At the PET-OMat-S (machine-learned potential) level, La$_{8}$P$_{3}$NS$_{3}$ (R-3m, #166) shows a ΔE$_{f}$ of -1.69 eV/atom.